Simulation summary

According to r²SCAN, monticellite (CaMgSiO4) [Pnma] has a ΔE_f of -3.22 eV per atom. Experimentally, it has a formation enthalpy of -528.7 kcal/mol (monticellite, single crystal, 298 K). According to our DFT code (LDA), Ti on nitride planes Al·Al·Al·Al·Al·Al·Al·Al on GaN at −2.1% strain, In in channel plane 2 (remark: planes in order from the GaN) has a sheet carrier density of 37.2 10¹²/cm², a barrier height (mean) of 1.54 eV, a minimum nitride-plane buckling of 0.57 angstrom, a two-dimensional electron gas (2DEG) depth of 3.42 angstrom and a subband splitting ΔE of 1.11 eV. According to r²SCAN, CuNiThGe2 [#129] has a ΔE_f of -0.64 eV per atom. According to r²SCAN, Ga2Ir2B [#71] has a cell volume per atom of 13.8 Å³/atom. According to r²SCAN, Sn3Hf5Mg2B6 [#160] has a density of 9.04 g/cc, a decomposition energy (negative if stable) of 86 meV per atom, an energy of cohesion of 5.80 eV per atom and a density of states at the Fermi level of 0.20 per eV per atom. According to HSE06 momentum matrix elements and transition energies, C-doped Al21Ga9In6N36 has a C_n,rad of 0.251 10⁻¹³ cm³/s. According to band alignment in G0W0 (on r2SCAN's bands), the GaInHgS4(100) surface [#82] has an IP (G0W0) of 7.97 eV and a depth of the G0W0 conduction band minimum below the vacuum level at the most stable surface of 5.28 eV. At the VASP (mBJ) level, 20 µm of 2H-AlGaN2, doped to 4e15 cm⁻³ shows a reverse breakdown voltage V_BR of 7990 V, a critical field E_c of 4.82 MV/cm, a log10 tunnel current at BV of -8.96 A/cm² and a hole impact-ionization threshold E_th of 5.68 eV. At the r²SCAN level, PdPBr [#63] shows a density of 5.35 g/cc, a decomposition energy (negative if stable) of 9 meV per atom and an energy of cohesion of 3.41 eV per atom. At the r2SCAN+rVV10 level, the Bi3Ni(103) surface [#62] (no spin) shows a surface energy γ of 0.36 J m-2. According to GGA-PBEsol, Rh2Ba [#212] has a ΔE_f of -0.06 eV per atom. At the r²SCAN level, SrLu11Ir12 [P4/mmm] shows a density of 15.81 g/cc, a decomposition energy (negative if stable) of 42 meV per atom, an energy of cohesion of 6.54 eV per atom and a density of states at the Fermi level of 0.40 per eV per atom. At the GGA-PBE level, the InPd2Ca(110) surface [#225] shows an electron work function of 3.37 eV. At the drift-diffusion with HSE06 capture coefficients and PBE+U band edges corrected to HSE06 level, a 250 nm Ga18In18N36 layer (doping level 1E17/cm³) containing Ca impurities shows a Voc of 1.21 V and a power conversion efficiency of 8.07 %. At the r²SCAN level, the orthorhombic CoSmO3(010) surface (no spin) shows a surface energy γ of 1.71 J m-2. According to VASP (PBEsol), SnSe:N (N_N = 10^17.5 cm⁻³, T_growth = 400 °C, anion share = 1) has a log₁₀(p/cm⁻³) of 19.84, an acceptor ionisation energy of 0.000865 eV, a base-10 logarithm of the compensating charge per cubic centimeter of 17.5, a common logarithm of the solubility per cubic centimeter of 10.31 and a supersaturation (μ − μ_sat) of 0.481 eV.